Computed values

r2SCAN+rVV10 predicts that SnIrTeSe₆ (P2/m) has a net moment of 0.0 μB per atom.

DFT-r2SCAN gives Li₃BaHoO₄ (P4̄2m) (remark: 4f moments left out) a net moment of 0.0 μB per atom.